First-principles data

PBEsol on HSE06 geometries gives a pair made of a boron substitutional on carbon and hydrogen at an interstitial site in 4H-SiC (4H polytype, charge -1, spin 1/2, on the quasi-cubic site of C, about Cs symmetry, nucleus: B with 1 H at 1.31 Å and 4 Si at 1.93 to 1.99 Å, part of the defect, 1.31 Å from the atom with the most spin) (remark: this charge is never the stable one; rough, as it's sensitive to the k-mesh) an isotropic ¹¹B hyperfine coupling constant of 24.7 MHz and a ¹¹B anisotropic hyperfine constant b (A∥ = a + 2b) of 2.38 MHz.